otherwise H-terminated Si(110), reaction SiCl4(g) → SiCl3* + Cl* (dissociative adsorption) at two bonded surface atoms (bare Si and bare Si), 1.25 nm² cell by rev-vdW-DF2//r²SCAN+rVV10 (remark: not checked against measurements) → adsorption energy before reaction (negative if bound) -0.36 eV, reaction energy (from the separated reactants to the product) -2.12 eV